[r2SCAN+rVV10] monoclinic magnesium tin telluride (MgSn5Te6) (C2/m, no. 12): bulk over shear modulus = 1.65, longitudinal sound speed = 3.69 km/s, transverse sound speed = 2.14 km/s, mean sound speed = 2.37 km/s, Debye temperature = 225 K, minimum lattice thermal conductivity = 0.45 W/(m K)
[r2SCAN] Co7B3 (P63mc): nearest neighbours (Co–B) = 2.01 Å
[r2SCAN+rVV10] triclinic rubidium neptunium chloride (Rb2NpCl8) (P-1, no. 2): sizes of spin moments (with spin-orbit coupling, Np) = 2.70 μB, net spin moment (with spin-orbit coupling) = 2.87 μB per formula unit
[r2SCAN] hexagonal niobium copper gallium carbide (Nb4CuGaC2) (P-6m2, no. 187): interband ε2 (3 eV) = 20, interband ε2 (5 eV) = 11
[r2SCAN] hexagonal AsHfPZr (P-6m2, no. 187): formation energy = -1.43 eV per atom
[r2SCAN] tetragonal AsAu4Ge3Sr2 (P-4m2, no. 115): mean Bader charge (Sr) = 1.46 e, mean Bader charge (Au) = -0.77 e, mean Bader charge (Ge) = 0.12 e, mean Bader charge (As) = -0.22 e
[r2SCAN] orthorhombic Li6CdTl5 intermetallic (Immm, no. 71): width of hyperbolic range = 0.00 eV, mean interband ε2 from 800 to 2500 nm = 41
[r2SCAN] orthorhombic dysprosium cobalt silicide (DyCoSi2) (Cmcm, no. 63): reflectance (450 nm) = 40 %, reflectance (550 nm) = 40 %, reflectance (633 nm) = 43 %, reflectance (650 nm) = 45 %
[r2SCAN+rVV10] monoclinic Cl5ITl6 (C2/m, no. 12): band centre from the valence band top (filled shells, Cl 3p) = -2.35 eV
[r2SCAN] tetragonal La3Sc intermetallic (I4/mmm, no. 139): unscreened plasma energy of free electrons = 3.78 eV, least unscreened plasma energy over polarisations = 3.55 eV, lowest plasmon = 10.24 eV, plasmonic quality −ε1/ε2 at 633 nm = 0.70, sunlight absorbed by an opaque piece = 28 %, daylight through a 10 nm film = 20 %
[r2SCAN+rVV10] trigonal GeI6Sn2 (P-31m, no. 162): mean Bader charge (Sn) = 0.96 e, mean Bader charge (Ge) = 0.76 e, mean Bader charge (I) = -0.45 e
[r2SCAN+rVV10] monoclinic C10H12Cl2N2 (P21/c, no. 14): quadrupole coupling size (Cl) = 4.67 MHz, highest NQR line (Cl) = 2.35 MHz
[r2SCAN] tetragonal Nb2RhIr9 intermetallic (P4/mmm, no. 123): states at the Fermi level = 0.73 per eV per atom
[r2SCAN] orthorhombic INdO9V2 (Pbcm, no. 57) (remark: 4f levels left out): energy above hull = 0.0 meV/atom, density = 4.68 g/cm³, formation energy with spin-orbit coupling = -2.234 eV/atom
[r2SCAN+U] orthorhombic calcium nickel palladium oxide (CaNiPdO4) (Imma, no. 74) (remark: elastically unstable): elastic constant (C44) = 56.4 GPa, elastic constant (C55) = 55.2 GPa, elastic constant (C66) = -1.8 GPa
[r2SCAN+rVV10] Y2H2BrCl3 (P3m1): band centre from the valence band top (filled shells, Cl 3p) = -2.51 eV
[r2SCAN+rVV10] trigonal barium europium copper antimonide (BaEuCu2Sb2) (P-3m1, no. 164): field gradient Vzz (Sb) = -8.67 ×10²¹ V/m², field gradient's asymmetry (Sb) = 0.00, quadrupole coupling size (Sb) = 114 MHz, highest NQR line (Sb) = 34.2 MHz
[r2SCAN] monoclinic sodium magnesium uranium sulfide (Na2Mg2US6) (C2/m, no. 12): field gradient Vzz (Na) = -0.39 ×10²¹ V/m², field gradient's asymmetry (Na) = 0.14, quadrupole coupling size (Na) = 0.985 MHz, highest NQR line (Na) = 0.494 MHz, field gradient Vzz (Mg) = 0.24 ×10²¹ V/m², field gradient's asymmetry (Mg) = 0.29
[r2SCAN] hexagonal CaInAl intermetallic (P-6m2, no. 187): absorption of a small sphere in water (400 to 700 nm) = 18 μm²/μm³, absorption of a small sphere in water (700 to 1350 nm) = 5.3 μm²/μm³
[r2SCAN] tetragonal Pd2AgCd3 intermetallic (P4/mmm, no. 123): colour CIELAB (L*) = 83, colour CIELAB (a*) = 4, colour CIELAB (b*) = 18, colour CIELAB (C*) = 19
[r2SCAN+rVV10] alpha-CdIn2Se4: hole mass (in the ab plane) = 0.83 m_e, hole mass (along c) = 1.2 m_e
[r2SCAN shifted to the HSE06 gap] LaGaZrO5 (C2/c): onset of direct absorption at 1 per μm = 6.01 eV, theoretical onset above band gap = 0.15 eV, onset of direct absorption at 10 per μm = 6.42 eV, direct absorption at 589 nm = 0.00 per μm, efficiency of an ideal solar cell 0.5 μm thick by direct absorption = 0.0 %
[r2SCAN] trigonal barium zirconium niobium oxide (BaZrNb2O8) (P-3m1, no. 164): electron effective mass = 1.20 electron masses
[r2SCAN+U] orthorhombic lithium manganese iron oxide (LiMnFeO4) (Imma, no. 74): electron density of states mass = 1.9 m_e, effective density of conduction states at 300 K = 6.5e+19 per cm³, distance to the next conduction band of its spin = 0.00 eV, distance to the conduction bottom of the other spin = 0.89 eV, hole mass = 1.6 m_e, hole density of states mass = 1.2 m_e